Calculated properties

With WC, we obtain for the point defect Cu_Lu^{0} in LaLuCu2O2Se2 (P4mm, #99) (32-atom cell, from the pure elements) (remark: doubtful: it includes the strain energy of another functional's geometry) a formation enthalpy of 7.13 eV.
Calculations on a neutral Rh-on-Hf antisite in YHf2Rh3 (P4/mmm) (24-atom cell, from the pure elements) with r²SCAN yield a formation enthalpy of 1.77 eV.
With GGA-PBEsol, we obtain for the point defect Vac_Pt^{0} (site 1 of 5) in VPt12Au3 (P4/mmm, #123) (32-atom cell, from the pure elements) a formation enthalpy of 1.67 eV.
Calculations on a neutral Pd-on-Si antisite in Pd8Si2S (P-1) (33-atom cell, from the pure elements) with HSE (remark: doubtful: it includes the strain energy of another functional's geometry) yield a formation enthalpy of 3.10 eV.
Calculations on the point defect He_i^{0} in Ca5Ga2Al (Fmmm, #69) (32-atom cell, from the pure elements) with GGA-PBEsol yield a formation enthalpy of 0.57 eV.
With r2SCAN+SOC, we obtain for the point defect V_Cu^{0} in Pd5Au2Cu (I4/mmm, #139) (32-atom cell, from the pure elements) (remark: doubtful: it includes the strain energy of another functional's geometry) a formation enthalpy of 1.18 eV.
Calculations on the point defect V_Al^{0} (site 2 of 2) in ordered In0.4Al0.6Sb (I-4m2, #119) (30-atom cell, from the pure elements) with vdW-DF-C09 (remark: doubtful: it includes the strain energy of another functional's geometry) yield a formation enthalpy of 2.32 eV.
Calculations on a neutral F interstitial in Zr2WMoS8 (Pmm2) (24-atom cell, from the pure elements) with PET-MAD-S 1.6 (machine-learned potential) (remark: doubtful: it includes the strain energy of another functional's geometry) yield a formation enthalpy of -1.45 eV.
Calculations on the point defect V_Hf^{0} (17-fold site) in Hf3Cu6Ga5 (C2/m, #12) (28-atom cell, from the pure elements) with BLYP (remark: doubtful: it includes the strain energy of another functional's geometry) yield a formation enthalpy of 1.86 eV.
With r²SCAN, we obtain for the point defect V_Sr^{0} (16-fold site) in Li4Sr3Si2N6 (C2/m, #12) (45-atom cell, from the pure elements) a formation enthalpy of 4.08 eV.
Calculations on the point defect Au_La^{0} (7-fold site) in La4Au2Ag3 (P-3m1, #164) (36-atom cell, from the pure elements) with AM05 (remark: doubtful: it includes the strain energy of another functional's geometry) yield a formation enthalpy of 0.48 eV.
With PET-MAD-S 1.6 (machine-learned potential), we obtain for the point defect V_Y^{0} (next to 1 C, 1 N and 4 O) in Y4CNO2 (I4/mmm, #139) (32-atom cell, from the pure elements) a formation enthalpy of 2.16 eV.
With r2SCAN+rVV10, we obtain for a neutral Ti vacancy (15-fold site) in Ti3GeN (Cmcm) (30-atom cell, from the pure elements) a formation enthalpy of 3.42 eV.
Calculations on the point defect Al_Mn^{0} in TaVMn2Ir2Al2 (P-4m2, #115) (32-atom cell, from the pure elements) with vdW-DF-cx (remark: doubtful: it includes the strain energy of another functional's geometry) yield a formation enthalpy of 1.19 eV.
Calculations on a neutral W-on-Mo antisite in Nb2W2MoC5 (P3m1) (40-atom cell, from the pure elements) with PET-MAD-S 1.6 (machine-learned potential) yield a formation enthalpy of -0.05 eV.
Calculations on the point defect O_i^{0} in Sc2Pt3Al (R-3m, #166) (24-atom cell, from the pure elements) with r²SCAN yield a formation enthalpy of -3.11 eV.
With r²SCAN, we obtain for the point defect Cd_i^{0} in ordered CdSe0.2Te0.8 (I-4m2, #119) (30-atom cell, from the pure elements) a formation enthalpy of 1.98 eV.
With GGA-PBEsol, we obtain for the point defect In_Ti^{0} in TiPd6In (P4/mmm, #123) (32-atom cell, from the pure elements) a formation enthalpy of 1.27 eV.
With PBEsol+D3(BJ), we obtain for the point defect V_O^{0} in InSb2O4Br (P4/mmm, #123) (32-atom cell, from the pure elements) (remark: doubtful: it includes the strain energy of another functional's geometry) a formation enthalpy of 3.96 eV.
With mBEEF, we obtain for the point defect V_In^{0} (site 2 of 4) in In4Ga3P2As5 (R3m, #160) (42-atom cell, from the pure elements) (remark: doubtful: it includes the strain energy of another functional's geometry) a formation enthalpy of 3.43 eV.
With r²SCAN, we obtain for a neutral Mo vacancy in B2 WMo (Pm-3m) (32-atom cell, Mo-rich) (remark: doubtful) a formation enthalpy of 3.65 eV.
With r2SCAN+D3(BJ), we obtain for the point defect V_Se^{0} (site 1 of 8) in TiSnPt2Se8 (P3m1, #156) (36-atom cell, from the pure elements) a formation enthalpy of 2.25 eV.
Calculations on the point defect V_Cu^{0} (site 4 of 4) in MgY3Cu8 (Cm, #8) (36-atom cell, from the pure elements) with HSE (remark: doubtful: it includes the strain energy of another functional's geometry) yield a formation enthalpy of 1.13 eV.
With MS0, we obtain for a neutral Al vacancy (next to 6 Al, 4 Ni and 4 Pt) in RuPtNi2Al4 (P4mm) (32-atom cell, from the pure elements) (remark: doubtful: it includes the strain energy of another functional's geometry) a formation enthalpy of 2.22 eV.
Calculations on the point defect Fe_Mn^{0} in MnFeSi2 (P4/mmm, #123) (32-atom cell, from the pure elements) with r2SCAN+rVV10 (remark: doubtful: it includes the strain energy of another functional's geometry) yield a formation enthalpy of -0.27 eV.
Calculations on the point defect Cu_Ag^{0} in AgCuAsO4 (I-4, #82) (28-atom cell, from the pure elements) with GGA-PBEsol yield a formation enthalpy of -0.07 eV.
With r2SCAN+D3(BJ), we obtain for the point defect V_Ge^{0} (site 1 of 2) in ordered Zr0.5Ti0.5Ge2O6 (C2, #5) (36-atom cell, from the pure elements) a formation enthalpy of 10.29 eV.
Calculations on the point defect V_Al^{0} in In5AlP5Sb (P3m1, #156) (48-atom cell, from the pure elements) with SevenNet-l3i5 (machine-learned potential) yield a formation enthalpy of 3.67 eV.
With GGA-PBEsol, we obtain for the point defect V_Ti^{0} (site 1 of 2) in Ti2Ir3Rh3 (P-6m2, #187) (24-atom cell, from the pure elements) a formation enthalpy of 4.74 eV.
Calculations on a neutral O vacancy (site 1 of 2) in LiBC2O4F2 (Cmcm) (40-atom cell, from the pure elements) with LDA (remark: doubtful: it includes the strain energy of another functional's geometry) yield a formation enthalpy of 5.42 eV.
Calculations on the point defect Vac_Te^{0} (next to 1 Sn and 3 V) in V3CrSnTe8 (R3m, #160) (26-atom cell, from the pure elements) with GGA-PBEsol (remark: doubtful: this method may have relaxed the cell to another structure than the given one) yield a formation enthalpy of 1.22 eV.
With GGA-PBEsol, we obtain for the point defect Ta_Nb^{0} in ordered Ta0.5Nb0.5W3 (P4/mmm, #123) (32-atom cell, from the pure elements) a formation enthalpy of -0.09 eV.